Simulation summary

Compound; Space group; Functional; Result
trigonal Bi1 Ir1 Mg1 O6; P-31c; r²SCAN; "electrons per atom (filled shells, O 2p) 4.9; band centre from the valence band top (filled shells, O 2p) -3.32 eV"
tetragonal Bi2 La4 Si1; I-42d; r2SCAN+rVV10; "electrons per atom (filled shells, Bi 6s) 1.6; band centre from the Fermi level (filled shells, Bi 6s) -10.84 eV; electrons per atom (filled shells, Bi 6p) 3.6; band centre from the Fermi level (filled shells, Bi 6p) -2.42 eV"
orthorhombic Na1 O12 P3 V3; Ima2; r2SCAN+U; "electrons per atom (filled shells, V 3d) 3.2; band centre from the valence band top (filled shells, V 3d) -2.56 eV; electrons per atom (filled shells, P 3p) 1.0; band centre from the valence band top (filled shells, P 3p) -7.96 eV; electrons per atom (filled shells, O 2p) 5.0; band centre from the valence band top (filled shells, O 2p) -5.74 eV"
rhombohedral Ba2 Ga1 Ni2; R-3m; r2SCAN+rVV10; "electrons per atom (filled shells, Ga 4p) 2.9; band centre from the Fermi level (filled shells, Ga 4p) -2.71 eV"